First-principles data

PBE+D3(BJ) gives ordered Hf0.5Zr0.5Se0.5S2.5 (space group Pm) a hole mass (harmonic mean over directions) of 0.620 m_e.
DFT (PBE) predicts that LuScGe2O7 (space group C2) has a hole mass (harmonic mean over directions) of 2.630 m_e.
DFT-LDA predicts that Ba4Se3S5 (space group P1) has a hole mass (harmonic mean over directions) of 1.258 m_e, a shear modulus (Hill average) of 12.88 GPa, a Young's modulus (Hill average) of 35.13 GPa, a highest zone-centre vibration of the computed cell of 440.3 cm⁻¹, an energy of mixing from BaSe2 and BaS2 in the C2/c structure of 15.34 meV/atom and a Poisson's ratio (Hill average) of 0.363.
DFT (PBEsol) gives Al5InSbAs4P (space group Cm) a hole mass (harmonic mean over directions) of 0.238 m_e, a shear modulus (Hill average) of 34.99 GPa, a Young's modulus (Hill average) of 89.51 GPa, a highest zone-centre vibration of the computed cell of 387.2 cm⁻¹, an energy of mixing from In6SbAs4P and Al6SbAs4P in the Cm structure of 8.195 meV/atom and a Poisson's ratio (Hill average) of 0.279.
DFT (PBE) gives a sheet of CrOCl (space group Pmmn) (2 layers) a hole mass (harmonic mean over directions) of 0.729 m_e and a largest spin moment on one atom of 3.057 μB.
SCAN predicts that AlGaS3 (space group R3c) has a hole mass (harmonic mean over directions) of 0.619 m_e.
rev-vdW-DF2 predicts that cubic perovskite CsCdBr3 (remark: doubtful) has a hole mass (harmonic mean over directions) of 1.170 m_e.
DFT (PBE) gives ordered Sc0.5Ga0.25Al0.25N (space group Cm) a hole mass (harmonic mean over directions) of 0.428 m_e, a shear modulus (Hill average) of 123.5 GPa, a Young's modulus (Hill average) of 306.8 GPa, a highest zone-centre vibration of the computed cell of 669.6 cm⁻¹, an energy of mixing from Sc3AlN4 and Ga3AlN4 in the C2/m structure of 22.35 meV/atom and a Poisson's ratio (Hill average) of 0.242.
r2SCAN meta-GGA predicts that Cs3Rb3Cl3I2Br (space group Cmm2) (remark: doubtful) has a hole mass (harmonic mean over directions) of 1.238 m_e.
r2SCAN meta-GGA predicts that ordered AlTa0.25Nb0.75O4 (space group Immm) has a hole mass (harmonic mean over directions) of 1.633 m_e and an energy of mixing from AlNbO4 and AlTaO4 in the Cmmm structure of 0.031 meV/atom.
DFT (PBE) predicts that B3C6PN2 (space group P1) has a hole mass (harmonic mean over directions) of 0.379 m_e.
PBE+D3(BJ) predicts that Sb4S3Te3 (space group P21/m) has a hole mass (harmonic mean over directions) of 0.261 m_e.
PBE+D3(BJ) predicts that a sheet of HfPtSSe3 (space group Cm) (4 layers) has a hole mass (harmonic mean over directions) of 0.446 m_e.
DFT (PBEsol) gives Li4CuAgAu2O4 (space group Fmm2) (remark: doubtful) a hole mass (harmonic mean over directions) of 2.707 m_e.
DFT-LDA predicts that 2H-WSSe has a hole mass (harmonic mean over directions) of 0.735 m_e.
revPBE gives MgGeO3 (space group C2/m) (remark: doubtful) a hole mass (harmonic mean over directions) of 5.657 m_e.